Calculated properties

monoclinic Sr₄As₂ClBr (space group P2/m) by HSE06 -> theoretical minimum direct band gap 2.054 eV
tetragonal Ta-Nb-Au compound TaNbAu₂ (space group P4/mmm) by r2SCAN -> mass per unit volume 15.98 g/cc, ⟨dNN⟩ 2.886 angstrom, lattice parameter a 4.082 angstrom, cell length c 4.164 angstrom, average Au-site bond length (12 nearest neighbors) 2.906 angstrom
hexagonal aluminum sulfide AlS (space group P6₃/mmc) by PET-OMat-S+D3(BJ) (machine-learned potential) -> atomic volume 21.2 A^3/atom
cubic Ba-Sr-Na compound Ba₂SrNa (space group F4̄3m) by HISS+SOC (remark: doubtful) -> mean Fermi speed 3.321 10⁵ m/s
cubic silver silicide Ag₄Si (space group Im3̄m) by r2SCAN -> mass per unit volume 7.647 g/cc, ⟨dNN⟩ 2.530 angstrom, lattice parameter a 5.844 angstrom, average Ag-site bond length (2 nearest neighbors) 2.530 angstrom
hexagonal Ni-Cu-Sn compound NiCu₂Sn₂ (space group P6̄m2) by LDA -> DOS within ~0.2 eV of EF 0.279 states/eV per atom
orthorhombic Ag₃PS₄ (space group Pmn2₁), +1.5% biaxial strain in the (001) plane by PBEsol (remark: without LO-TO splitting) -> top zone-centre optical mode 513 cm⁻¹
SrSnTe2 (space group Cm) by r2SCAN -> formation energy -1.14 eV/atom
TaNi2Al (space group Fm-3m), on the lattice of HfNi2Al by HISS -> theoretical VBM–CBM gap 0.00 eV; vs measured: unstrained TaNi2Al (Heusler, Fm-3m): band gap = 0 eV (a metal, no gap)
tetragonal Ru₂Pd₄NiPtGe₄ (space group I4̄2m) by HSE06 -> theoretical VBM–CBM gap 0.00 eV
hexagonal aluminum gallium nitride Al₃GaN₄ (space group P6₃mc) by G0W0+BSE -> n(589 nm) with excitonic effects 2.138
tetragonal beryllium copper indium sulfide Be₂CuInS₄ (space group I4̄2m) by r2SCAN -> atomic volume 17.6 A^3/atom
tetragonal ScCuOTe (space group P4/nmm) by r2SCAN -> lowest zone-center optical phonon frequency (negative if imaginary) 52.00 cm⁻¹, average κL at 300 K 2.141 W/m·K, κph(300 K) perpendicular to the c axis 2.800 W/m·K, κL,c(300 K) 0.823 W/m·K, isotropic average of the lattice thermal conductivity tensor at 300 K in the absence of isotopic disorder 2.147 W/m·K
tetragonal Mg-Zn-Ga compound Mg₄Zn₃Ga (space group P4/mmm) by r2SCAN+SOC -> formation energy -0.08 eV/atom
rhombohedral HgZn₃S₃Te (space group R3m), -1.6% uniaxial strain along [1-100] by HSE06 (remark: doubtful: the gap is so narrow that the bands may be crossed or inverted) -> theoretical minimum direct band gap 0.227 eV
tetragonal NaAgHgSiTe₄ (space group I4̄) by HSE06 -> theoretical VBM–CBM gap 1.49 eV
tetragonal Au-Ag-Zn compound AuAg₂Zn (space group P4/mmm), on the lattice of AuCu2Zn by WC -> DOS within ~0.2 eV of EF 0.271 states/eV per atom, mean Fermi speed 10.86 10⁵ m/s
CrB-type YGe (space group Cmcm) by PBEsol -> lowest zone-center optical phonon frequency (negative if imaginary) 108.5 cm⁻¹
SrPdH6 (space group R-3m), -0.75% uniaxial strain along [0001] by LDA -> ε∞ (isotropic average) 5.623, mean long-wavelength refractive index 2.371, extraordinary minus ordinary refractive index 0.090
NiAu2Zn (space group Pmmm) by WC -> DOS within ~0.2 eV of EF 0.501 states/eV per atom, mean Fermi speed 5.928 10⁵ m/s
tetragonal rubidium silver carbide RbAgC₂ (space group P4/mmm) by SevenNet-0 (machine-learned potential) -> atomic volume 28.1 A^3/atom
cubic Ta-Ti-W compound TaTiW₂ (space group Fm3̄m) by PET-OMAD-S (machine-learned potential) -> polycrystalline shear modulus in the Voigt-Reuss-Hill approximation 41.95 GPa, Hill-averaged Young's modulus 117.8 GPa, C11 261.2 GPa, C12 178.2 GPa, C44 42.23 GPa, VRH Poisson's ratio 0.405
Ba2LaRuO6 (space group P-1), +0.5% biaxial strain in the (100) plane by HSE06 (remark: not the ground state; without LO-TO splitting) -> top zone-centre optical mode 755 cm⁻¹
rhombohedral KCd₂BO₃BrCl (space group R3), on the lattice of RbCd2BO3BrCl by Hartree-Fock -> lowest zone-center optical phonon frequency (negative if imaginary) 31.40 cm⁻¹
rhombohedral gallium aluminum phosphide Ga₂Al₃P₅ (space group R3m), at 4 GPa by HSE06 -> theoretical VBM–CBM gap 2.10 eV
cubic K-Na-Ca-Sn compound KNaCaSn (space group F4̄3m) by PBEsol -> reciprocal of the direction-averaged inverse hole effective mass 0.286 m_e, polycrystalline shear modulus in the Voigt-Reuss-Hill approximation 16.12 GPa, Hill-averaged Young's modulus 38.95 GPa, C11 39.68 GPa, C12 13.52 GPa
gamma-InSe (space group R3m) by PET-OMat-S+D3(BJ) (machine-learned potential) -> atomic volume 29.3 A^3/atom
hexagonal cesium lead antimonide CsPbSb (space group P6₃mc) by PBEsol -> lowest zone-center optical phonon frequency (negative if imaginary) 25.29 cm⁻¹
trigonal Hf₂S₃Se (space group P3̄m1) by MACE-MPA-0+D3(BJ) (machine-learned potential) -> formation energy -1.62 eV/atom
tetragonal KBaSeBr (space group P4/mmm) by rMS-RPBEl -> atomic volume 38.6 A^3/atom
triclinic Cs₂Sb₂OTe₃ (space group P1) by HSE06 -> theoretical minimum direct band gap 2.014 eV
orthorhombic Ba-Al compound BaAl (space group Cmcm) by PBEsol -> formation energy -0.12 eV/atom